HfNiGa2 [I4mm]
functional: r²SCAN
density: 10.45 g/cm³
energy above competing phases: -15 meV/atom
cohesive energy: 4.75 eV/atom
states at Fermi level: 0.34 per eV per atom